DFT results

Task: estimate the HSE06+D3 result for F (Fmmm, orthorhombic) (at 3 GPa).
Answer: lowest Γ-point phonon frequency excluding acoustic modes (imaginary reported as negative) -68.64 cm⁻¹